Calculations on tetragonal Ag2MoTe4 [I-42m] with HSE yield a computed E_g^dir of 0.912 eV. Calculations on CO2 [P42/mnm] (at 4 GPa) with CAM-B3LYP yield a computed E_g^dir of 12.45 eV.